## Hf3Si (space group No. 139), neutral hafnium vacancy (site 2 of 2), 36-atom host supercell, Hf-rich regime
optPBE-vdW results
remark: doubtful
defect formation energy: 1.01 eV